Relaxed structures from a DFT study of W on Si's site at the C core of the 90° Shockley partial in SiC (F-43m)

They can include metastable forms and reference structures, such as a clean host or a free molecule. Learned potentials proposed many of the starting structures, and made any amorphous part.

The defect in the perfect supercell (C288Si287W, net moment 2 μB), relaxed in r2SCAN:
576
Lattice="16.0065 -15.0911 0 16.0065 15.0911 0 0 0 12.3218" pbc="T T T"
C 16.007 -13.204 0
Si 17.785 -12.576 0
C 12.449 -10.686 0.001
C 17.782 -10.691 0
Si 14.227 -10.059 0
Si 19.56 -10.063 0
C 8.892 -8.172 0
C 14.226 -8.174 0
C 19.556 -8.177 0.001
Si 10.67 -7.544 0
Si 16.004 -7.546 0
Si 21.332 -7.55 0.002
C 10.671 -5.658 0
C 16.002 -5.66 0
C 21.312 -5.662 0.012
Si 7.115 -5.029 0
Si 12.448 -5.031 0
Si 17.779 -5.031 0.001
Si 23.084 -5.032 0.017
C 7.115 -3.144 0
C 12.449 -3.145 0
C 17.783 -3.145 0
C 23.116 -3.141 0.002
C 28.461 -3.142 0.001
Si 3.559 -2.515 0
Si 8.893 -2.515 0
Si 14.228 -2.517 0
Si 19.561 -2.515 0.001
Si 24.888 -2.48 0.017
C 3.558 -0.629 0
C 8.893 -0.63 0
C 14.229 -0.631 0
C 19.563 -0.628 0
C 24.891 -0.6 0.012
C 30.238 -0.626 0
Si 0.002 0.001 0.001
Si 5.336 -0.001 0
Si 10.672 -0.002 0
Si 16.007 -0.001 0
Si 21.341 0.002 0.001
Si 26.678 0.011 0.002
C 5.335 1.885 0
C 10.672 1.884 0
C 16.007 1.885 0
C 21.342 1.888 0
C 26.677 1.895 0.001
Si 7.114 2.512 0.001
Si 12.451 2.511 0
Si 17.785 2.515 0
Si 23.119 2.521 0.001
Si 28.457 2.52 0
C 7.113 4.397 0
C 12.452 4.396 0.001
C 17.786 4.401 0
C 23.119 4.406 0.001
Si 8.892 5.024 0.001
Si 14.23 5.028 0
Si 19.564 5.031 0
Si 24.898 5.034 0
C 8.892 6.912 0.001
C 14.23 6.915 0.001
C 19.565 6.917 0
Si 10.684 7.513 0.02
Si 16.009 7.545 0.001
Si 21.343 7.547 0
C 16.013 9.432 0.001
C 21.344 9.433 0
Si 12.484 10.059 0.02
Si 17.79 10.061 0
C 17.788 11.947 0
Si 14.234 12.578 0.002
C 10.739 9.384 0.113
Si 15.117 -12.576 1.54
C 15.116 -10.689 1.541
C 20.452 -10.69 1.54
Si 11.559 -10.058 1.541
Si 16.894 -10.061 1.541
C 11.559 -8.173 1.541
C 16.892 -8.175 1.541
C 22.23 -8.175 1.54
Si 8.003 -7.544 1.54
Si 13.337 -7.545 1.54
Si 18.669 -7.546 1.542
C 8.004 -5.658 1.54
C 13.337 -5.659 1.54
C 18.662 -5.66 1.545
C 24.007 -5.659 1.542
Si 9.782 -5.03 1.54
Si 15.114 -5.031 1.541
Si 20.436 -5.03 1.548
C 4.448 -3.143 1.54
C 9.782 -3.144 1.54
C 15.116 -3.145 1.54
C 20.448 -3.143 1.542
C 25.787 -3.141 1.542
Si 6.226 -2.515 1.54
Si 11.56 -2.516 1.54
Si 16.894 -2.516 1.54
Si 22.226 -2.512 1.543
Si 27.567 -2.514 1.54
C 0.891 -0.628 1.541
C 6.226 -0.629 1.541
C 11.561 -0.63 1.54
C 16.895 -0.63 1.54
C 22.228 -0.625 1.542
C 27.566 -0.627 1.54
Si 2.669 0 1.541
Si 8.004 -0.001 1.541
Si 13.34 -0.003 1.54
Si 18.673 0 1.54
Si 24.004 0.015 1.548
Si 29.346 0.001 1.54
C 2.668 1.887 1.54
C 8.004 1.884 1.541
C 13.341 1.882 1.54
C 18.674 1.886 1.54
C 24.006 1.898 1.545
C 29.345 1.888 1.54
Si 4.447 2.515 1.54
Si 9.783 2.511 1.541
Si 15.118 2.513 1.54
Si 20.452 2.517 1.54
Si 25.787 2.521 1.542
C 9.784 4.397 1.542
C 15.119 4.399 1.54
C 20.453 4.403 1.54
C 25.787 4.406 1.541
Si 6.224 5.029 1.54
Si 11.567 5.015 1.547
Si 16.897 5.03 1.54
Si 22.231 5.034 1.541
C 16.899 6.916 1.54
C 22.231 6.919 1.54
Si 8.003 7.545 1.54
Si 13.347 7.54 1.545
Si 18.677 7.546 1.54
C 18.679 9.432 1.54
Si 15.134 10.06 1.548
Si 20.456 10.062 1.54
C 15.123 11.947 1.542
Si 16.9 12.577 1.541
Si 25.79 -5.032 1.574
C 11.573 6.893 1.556
C 13.366 9.428 1.556
C 16.006 -13.205 3.081
Si 17.785 -12.576 3.081
C 12.448 -10.689 3.081
C 17.784 -10.69 3.081
Si 14.226 -10.061 3.081
Si 19.563 -10.061 3.081
C 8.892 -8.172 3.081
C 14.226 -8.175 3.081
C 19.561 -8.174 3.081
Si 10.67 -7.545 3.081
Si 16.003 -7.546 3.081
Si 21.34 -7.545 3.081
C 10.67 -5.659 3.08
C 16.001 -5.66 3.082
C 21.337 -5.659 3.082
Si 7.116 -5.029 3.08
Si 12.448 -5.031 3.08
Si 17.777 -5.031 3.083
Si 23.116 -5.029 3.083
C 7.115 -3.143 3.081
C 12.449 -3.145 3.08
C 17.782 -3.144 3.081
C 23.118 -3.142 3.081
C 28.457 -3.145 3.081
Si 3.56 -2.514 3.081
Si 8.893 -2.515 3.081
Si 14.227 -2.517 3.08
Si 19.559 -2.514 3.082
Si 24.896 -2.511 3.083
C 3.559 -0.628 3.081
C 8.893 -0.63 3.081
C 14.229 -0.632 3.08
C 19.561 -0.627 3.081
C 24.896 -0.624 3.082
C 30.235 -0.629 3.081
Si 0.001 0 3.081
Si 5.337 0 3.081
Si 10.672 -0.002 3.081
Si 16.006 -0.001 3.08
Si 21.339 0.003 3.082
Si 26.676 0.002 3.081
C 5.336 1.887 3.081
C 10.673 1.883 3.081
C 16.008 1.884 3.08
C 21.34 1.889 3.081
C 26.676 1.888 3.081
Si 7.115 2.515 3.081
Si 12.453 2.508 3.082
Si 17.785 2.515 3.08
Si 23.117 2.522 3.083
Si 28.455 2.516 3.081
C 7.115 4.401 3.08
C 12.456 4.39 3.084
C 17.787 4.401 3.08
C 23.119 4.407 3.082
Si 8.894 5.029 3.081
Si 14.232 5.025 3.082
Si 19.564 5.031 3.08
Si 24.898 5.034 3.081
C 8.894 6.916 3.08
C 14.235 6.912 3.083
C 19.566 6.918 3.08
Si 10.675 7.54 3.085
Si 16.013 7.544 3.082
Si 21.343 7.548 3.08
C 10.676 9.428 3.1
C 16.019 9.431 3.085
C 21.345 9.434 3.08
Si 12.457 10.059 3.085
Si 17.794 10.061 3.083
C 17.789 11.948 3.081
Si 14.23 12.575 3.081
Si 15.117 -12.576 4.621
C 15.116 -10.69 4.621
C 20.453 -10.689 4.621
Si 11.559 -10.06 4.621
Si 16.895 -10.061 4.621
C 11.558 -8.174 4.621
C 16.893 -8.175 4.621
C 22.231 -8.174 4.621
Si 8.003 -7.543 4.621
Si 13.336 -7.546 4.621
Si 18.672 -7.545 4.621
C 8.004 -5.658 4.621
C 13.335 -5.66 4.621
C 18.669 -5.659 4.621
C 24.008 -5.658 4.621
Si 9.782 -5.03 4.621
Si 15.112 -5.031 4.621
Si 20.448 -5.03 4.621
Si 25.789 -5.031 4.621
C 4.449 -3.143 4.621
C 9.782 -3.144 4.621
C 15.115 -3.145 4.621
C 20.45 -3.143 4.621
C 25.787 -3.142 4.621
Si 6.227 -2.514 4.621
Si 11.56 -2.517 4.621
Si 16.893 -2.515 4.621
Si 22.228 -2.513 4.621
Si 27.567 -2.515 4.621
C 0.89 -0.629 4.621
C 6.226 -0.628 4.621
C 11.561 -0.631 4.621
C 16.894 -0.629 4.621
C 22.229 -0.626 4.621
C 27.566 -0.628 4.621
Si 2.669 0 4.621
Si 8.005 0 4.621
Si 13.34 -0.005 4.621
Si 18.672 0.001 4.621
Si 24.007 0.004 4.621
Si 29.345 0 4.621
C 2.668 1.887 4.621
C 8.004 1.886 4.621
C 13.342 1.879 4.621
C 18.673 1.887 4.621
C 24.007 1.891 4.621
C 29.345 1.887 4.621
Si 4.447 2.515 4.621
Si 9.783 2.513 4.621
Si 15.119 2.511 4.621
Si 20.451 2.518 4.621
Si 25.787 2.517 4.621
C 9.784 4.4 4.621
C 15.122 4.397 4.621
C 20.452 4.404 4.621
C 25.787 4.403 4.621
Si 6.225 5.03 4.621
Si 11.565 5.023 4.621
Si 16.899 5.029 4.621
Si 22.23 5.035 4.621
C 11.567 6.91 4.621
C 16.902 6.915 4.621
C 22.231 6.92 4.621
Si 8.004 7.546 4.621
Si 13.345 7.542 4.621
Si 18.679 7.546 4.621
C 13.347 9.428 4.621
C 18.683 9.432 4.621
Si 15.126 10.059 4.621
Si 20.458 10.062 4.621
C 15.12 11.946 4.621
Si 16.898 12.576 4.621
C 10.676 9.428 6.142
C 16.006 -13.205 6.161
Si 17.785 -12.576 6.161
C 12.448 -10.689 6.161
C 17.784 -10.69 6.161
Si 14.226 -10.061 6.161
Si 19.563 -10.061 6.161
C 8.892 -8.172 6.161
C 14.226 -8.175 6.161
C 19.561 -8.174 6.161
Si 10.67 -7.545 6.161
Si 16.003 -7.546 6.16
Si 21.34 -7.545 6.161
C 10.67 -5.659 6.161
C 16.001 -5.66 6.16
C 21.337 -5.659 6.16
Si 7.116 -5.029 6.161
Si 12.448 -5.031 6.161
Si 17.777 -5.03 6.159
Si 23.116 -5.029 6.159
C 7.115 -3.143 6.161
C 12.449 -3.145 6.161
C 17.782 -3.144 6.16
C 23.118 -3.142 6.16
C 28.457 -3.145 6.161
Si 3.56 -2.514 6.161
Si 8.893 -2.515 6.161
Si 14.227 -2.517 6.161
Si 19.559 -2.514 6.16
Si 24.896 -2.511 6.159
C 3.559 -0.628 6.161
C 8.893 -0.63 6.161
C 14.229 -0.632 6.162
C 19.561 -0.627 6.16
C 24.896 -0.624 6.16
C 30.235 -0.629 6.161
Si 0.001 0 6.161
Si 5.337 0 6.161
Si 10.672 -0.002 6.161
Si 16.006 -0.001 6.161
Si 21.339 0.003 6.16
Si 26.676 0.002 6.161
C 5.336 1.887 6.161
C 10.673 1.883 6.16
C 16.008 1.884 6.162
C 21.34 1.889 6.16
C 26.676 1.888 6.161
Si 7.115 2.515 6.161
Si 12.453 2.507 6.159
Si 17.785 2.515 6.161
Si 23.117 2.522 6.159
Si 28.455 2.516 6.161
C 7.115 4.401 6.161
C 12.456 4.39 6.157
C 17.787 4.401 6.162
C 23.119 4.407 6.16
Si 8.894 5.029 6.161
Si 14.232 5.025 6.16
Si 19.564 5.031 6.161
Si 24.898 5.034 6.16
C 8.894 6.916 6.161
C 14.235 6.912 6.158
C 19.566 6.918 6.162
Si 10.675 7.54 6.157
Si 16.013 7.544 6.16
Si 21.343 7.548 6.161
C 16.019 9.431 6.157
C 21.345 9.434 6.162
Si 12.457 10.059 6.157
Si 17.794 10.061 6.159
C 17.789 11.948 6.161
Si 14.23 12.575 6.161
Si 15.117 -12.576 7.701
C 15.116 -10.69 7.701
C 20.452 -10.69 7.701
Si 11.559 -10.058 7.701
Si 16.894 -10.061 7.701
C 11.559 -8.173 7.701
C 16.892 -8.175 7.7
C 22.23 -8.175 7.702
Si 8.003 -7.544 7.701
Si 13.337 -7.545 7.701
Si 18.669 -7.546 7.7
C 8.004 -5.658 7.702
C 13.337 -5.659 7.701
C 18.662 -5.66 7.697
C 24.007 -5.659 7.699
Si 9.782 -5.03 7.701
Si 15.114 -5.031 7.701
Si 20.436 -5.03 7.694
Si 25.79 -5.032 7.668
C 4.448 -3.143 7.701
C 9.782 -3.144 7.701
C 15.116 -3.145 7.701
C 20.448 -3.143 7.699
C 25.787 -3.141 7.699
Si 6.226 -2.515 7.701
Si 11.56 -2.516 7.701
Si 16.894 -2.516 7.701
Si 22.226 -2.512 7.698
Si 27.567 -2.514 7.701
C 0.891 -0.628 7.701
C 6.226 -0.629 7.701
C 11.561 -0.63 7.701
C 16.895 -0.63 7.702
C 22.228 -0.625 7.699
C 27.566 -0.627 7.702
Si 2.669 0 7.701
Si 8.004 -0.001 7.701
Si 13.34 -0.003 7.702
Si 18.673 0 7.702
Si 24.004 0.015 7.694
Si 29.346 0.001 7.702
C 2.668 1.886 7.701
C 8.004 1.884 7.701
C 13.341 1.882 7.701
C 18.674 1.886 7.702
C 24.006 1.898 7.697
C 29.345 1.888 7.701
Si 4.447 2.515 7.701
Si 9.783 2.511 7.7
Si 15.118 2.513 7.702
Si 20.452 2.517 7.701
Si 25.787 2.521 7.7
C 9.784 4.397 7.7
C 15.119 4.399 7.702
C 20.453 4.403 7.702
C 25.787 4.406 7.7
Si 6.224 5.029 7.701
Si 11.567 5.015 7.694
Si 16.897 5.03 7.702
Si 22.231 5.034 7.701
C 11.573 6.893 7.685
C 16.899 6.916 7.702
C 22.231 6.919 7.702
Si 8.003 7.545 7.701
Si 13.347 7.54 7.696
Si 18.677 7.546 7.702
C 13.366 9.428 7.685
C 18.679 9.432 7.701
Si 15.134 10.06 7.694
Si 20.456 10.062 7.702
C 15.123 11.947 7.7
Si 16.9 12.577 7.701
C 10.74 9.383 9.128
C 16.007 -13.204 9.241
Si 17.785 -12.576 9.241
C 12.449 -10.686 9.241
C 17.782 -10.691 9.241
Si 14.227 -10.059 9.241
Si 19.56 -10.063 9.241
C 8.892 -8.172 9.241
C 14.226 -8.174 9.241
C 19.556 -8.177 9.241
Si 10.67 -7.544 9.241
Si 16.004 -7.546 9.241
Si 21.332 -7.55 9.239
C 10.67 -5.658 9.242
C 16.002 -5.66 9.241
C 21.312 -5.662 9.23
Si 7.115 -5.029 9.242
Si 12.448 -5.031 9.242
Si 17.779 -5.031 9.24
Si 23.084 -5.031 9.225
C 7.115 -3.144 9.242
C 12.449 -3.145 9.242
C 17.783 -3.145 9.241
C 23.116 -3.141 9.239
C 28.46 -3.142 9.241
Si 3.559 -2.515 9.241
Si 8.893 -2.515 9.242
Si 14.228 -2.517 9.242
Si 19.561 -2.515 9.241
Si 24.888 -2.48 9.225
C 3.558 -0.629 9.241
C 8.893 -0.63 9.241
C 14.229 -0.631 9.242
C 19.563 -0.628 9.242
C 24.891 -0.6 9.23
C 30.238 -0.626 9.241
Si 0.002 0.001 9.241
Si 5.336 -0.001 9.241
Si 10.672 -0.002 9.241
Si 16.007 -0.001 9.242
Si 21.341 0.002 9.241
Si 26.678 0.011 9.239
C 5.335 1.885 9.241
C 10.672 1.884 9.241
C 16.007 1.885 9.242
C 21.342 1.888 9.241
C 26.677 1.895 9.241
Si 7.114 2.512 9.241
Si 12.451 2.511 9.241
Si 17.785 2.515 9.242
Si 23.119 2.521 9.241
Si 28.457 2.52 9.241
C 7.113 4.397 9.241
C 12.452 4.396 9.241
C 17.786 4.401 9.242
C 23.119 4.406 9.241
Si 8.892 5.024 9.24
Si 14.23 5.028 9.241
Si 19.564 5.031 9.242
Si 24.898 5.034 9.241
C 8.892 6.912 9.241
C 14.23 6.915 9.241
C 19.565 6.917 9.242
Si 10.684 7.513 9.221
Si 16.009 7.545 9.241
Si 21.343 7.547 9.242
C 16.013 9.432 9.241
C 21.344 9.433 9.242
Si 12.485 10.059 9.221
Si 17.79 10.061 9.242
C 17.788 11.947 9.241
Si 14.234 12.578 9.24
Si 15.12 -12.571 10.782
C 15.117 -10.687 10.782
C 20.445 -10.698 10.782
Si 11.56 -10.058 10.782
Si 16.895 -10.06 10.782
C 11.559 -8.173 10.782
C 16.892 -8.175 10.782
C 22.209 -8.197 10.782
Si 8.003 -7.544 10.782
Si 13.337 -7.545 10.782
Si 18.669 -7.547 10.782
C 8.004 -5.658 10.782
C 13.337 -5.659 10.782
C 18.666 -5.66 10.782
C 23.874 -5.707 10.782
Si 9.782 -5.03 10.782
Si 15.115 -5.031 10.782
Si 20.441 -5.031 10.782
W 25.788 -5.03 10.781
C 4.448 -3.144 10.782
C 9.782 -3.144 10.782
C 15.117 -3.145 10.782
C 20.451 -3.144 10.782
C 25.788 -3 10.782
Si 6.226 -2.515 10.782
Si 11.56 -2.516 10.782
Si 16.895 -2.516 10.782
Si 22.229 -2.514 10.782
Si 27.587 -2.481 10.782
C 0.89 -0.629 10.782
C 6.226 -0.629 10.782
C 11.561 -0.63 10.782
C 16.896 -0.63 10.782
C 22.231 -0.626 10.782
C 27.58 -0.601 10.782
Si 2.668 -0.001 10.782
Si 8.004 -0.001 10.782
Si 13.34 -0.003 10.782
Si 18.674 0 10.782
Si 24.006 0.011 10.782
Si 29.354 0.014 10.782
C 2.666 1.884 10.782
C 8.004 1.884 10.782
C 13.34 1.883 10.782
C 18.675 1.886 10.782
C 24.008 1.895 10.782
C 29.35 1.896 10.782
Si 4.443 2.51 10.782
Si 9.783 2.512 10.782
Si 15.118 2.514 10.782
Si 20.453 2.517 10.782
Si 25.788 2.521 10.782
C 9.783 4.398 10.782
C 15.119 4.4 10.782
C 20.453 4.403 10.782
C 25.788 4.406 10.782
Si 6.215 5.017 10.782
Si 11.563 5.023 10.782
Si 16.897 5.03 10.782
Si 22.231 5.033 10.782
C 11.563 6.911 10.782
C 16.898 6.916 10.782
C 22.232 6.919 10.782
Si 7.978 7.514 10.782
Si 13.341 7.544 10.782
Si 18.676 7.546 10.782
C 13.346 9.431 10.782
C 18.678 9.432 10.782
Si 15.125 10.06 10.782
Si 20.455 10.062 10.782
C 15.121 11.947 10.782
Si 16.899 12.576 10.782
